Hg3CuPd5 (I4mm) | r2SCAN meta-GGA | average volume per atom 16.3 Å³ per atom
Ti3FeCu3TbO12 (R-3), temperature: 300 | Boltzmann equation in PET-OMat, on a structure that the potential relaxed and DFT didn't | mean frequency-normalised phonon linewidth at 300 K from MLIP-based Boltzmann transport 3.93 % | off-diagonal fraction κ_OD/κ_L at 300 K (phonon Boltzmann transport, MLFF) 34.00 % | relative weight of the four-phonon channel in the scattering of phonons that carry heat, from MLIP-based Boltzmann transport at 300 K 10.2 % | MFP below which phonons contribute 50% of κ_lat at 300 K (ML potential, BTE) 3.2 nm
BeAlAsTe (R3m), temperature: 300 | Boltzmann equation in PET-MAD, on a structure that the potential relaxed and DFT didn't | off-diagonal fraction κ_OD/κ_L at 300 K (phonon Boltzmann transport, MLFF) 0.21 % | relative weight of the four-phonon channel in the scattering of phonons that carry heat, from MLIP-based Boltzmann transport at 300 K 10.9 % | MFP below which phonons contribute 50% of κ_lat at 300 K (ML potential, BTE) 184.4 nm | aa component of the lattice thermal conductivity tensor at 300 K (phonon Boltzmann equation, ML interatomic potential) 57.53 W/(m·K) | lattice thermal conductivity along the b axis at 300 K from the Boltzmann transport equation with a machine-learning potential 57.53 W/(m·K) | phonon thermal conductivity along the c axis at 300 K from the BTE with an ML potential 46.38 W/(m·K)
Hf2CaN3 (C2/m) | r2SCAN meta-GGA | theoretical density 9.86 g/cm³ | ΔE vs. competing phases 20 meV/atom | crystal binding energy relative to isolated atoms 6.70 eV/atom | electronic DOS g(E_F) 0.18 per eV per atom